Q: What does SOGGA give for an Ir-on-Co substitution (Ir(Co)) in Ru₃CoRh₂Al₆ (Cmmm) (on 1 of 4 sublattice sites)?
A: The energy of substitution is -0.87 eV.

Q: What does rVV10 give for a Zn-on-Ru substitution (Zn(Ru)) in NbRu₂Al (Fm3̄m) (on 1 of 16 sublattice sites) (remark: doubtful: it includes the strain energy of another functional's geometry)?
A: The energy of substitution is 1.64 eV.

Task: estimate the r2SCAN+D3(BJ)-ATM result for a N-on-S substitution (N(S)) (site 2 of 2) in SeS (selenium monosulfide) (P2₁2₁2₁) (on 1 of 16 sublattice sites) (remark: doubtful: it includes the strain energy of another functional's geometry).
Answer: energy of substitution 2.50 eV

Q: What does AM05 give for a Bi-on-As substitution (Bi(As)) in Rh₂Ni₂AsP (P4mm) (on 1 of 4 sublattice sites) (remark: doubtful: it includes the strain energy of another functional's geometry)?
A: The energy of substitution is 2.27 eV.

Q: What does r2SCAN-L give for a Co-on-Fe substitution (Co(Fe)) in V₆FeIr (Pm3̄) (on 1 of 4 sublattice sites) (remark: doubtful: it includes the strain energy of another functional's geometry)?
A: The energy of substitution is -0.19 eV.

Q: What does r2SCAN give for Sc substituting for Y in YIrZn (P31m) (1 in 9)?
A: The energy of substitution is 0.10 eV.

Task: estimate the r2SCAN result for a Ti-on-Ir substitution (Ti(Ir)) in D019 WIr₃ (on 1 of 18 sublattice sites).
Answer: energy of substitution -0.55 eV

Task: estimate the r2SCAN+rVV10 result for a Ga-on-Bi substitution (Ga(Bi)) (site 2 of 2) in Bi₃Se₄ (R3̄m) (on 1 of 12 sublattice sites) (remark: doubtful: it includes the strain energy of another functional's geometry).
Answer: energy of substitution -0.52 eV

Task: estimate the SCAN+rVV10 result for Pb substituting for Tl in Tl3TaS4 (I-43m) (1 in 12) (remark: doubtful: it includes the strain energy of another functional's geometry).
Answer: energy of substitution 1.32 eV

Q: What does r2SCAN+SOC give for a Ge-on-Ga substitution (Ge(Ga)) (site 2 of 2) in Ga₄Al₃Sb₇ (R3) (on 1 of 8 sublattice sites) (remark: doubtful: it includes the strain energy of another functional's geometry)?
A: The energy of substitution is 1.40 eV.

Q: What does r2SCAN+SOC give for Pd substituting for Au in CaY2Au2CuIn3 (Cm) (1 in 6) (remark: doubtful: it includes the strain energy of another functional's geometry)?
A: The energy of substitution is 0.09 eV.

Q: What does MACE-MPA-0+D3(BJ) (machine-learned potential) give for a Cu-on-Mg substitution (Cu(Mg)) (4-fold site) in Mg₂SiO₄ (magnesium orthosilicate) (Cmc2₁) (on 1 of 20 sublattice sites)?
A: The energy of substitution is 4.77 eV.

Q: What does SevenNet-l3i5 (machine-learned potential) give for Li substituting for Fe (site 2 of 4) in Fe13Ge3 (Pm-3m) (1 in 26)?
A: The energy of substitution is 0.73 eV.

Task: estimate the PBEsol result for an As-on-S substitution (As(S)) (site 3 of 3) in Hf₂PtS₆ (P3̄m1) (on 1 of 24 sublattice sites) (remark: doubtful: it includes the strain energy of another functional's geometry).
Answer: energy of substitution 2.64 eV

Task: estimate the SOGGA result for an Al-on-Mn substitution (Al(Mn)) in Na₂MnSnO₄ (P2/m) (on 1 of 4 sublattice sites) (remark: doubtful: it includes the strain energy of another functional's geometry).
Answer: energy of substitution -2.79 eV

Task: estimate the PBEsol result for a Se-on-O substitution (Se(O)) (site 2 of 3) in SrTa₄O₁₁ (P6₃22) (on 1 of 22 sublattice sites).
Answer: energy of substitution 5.05 eV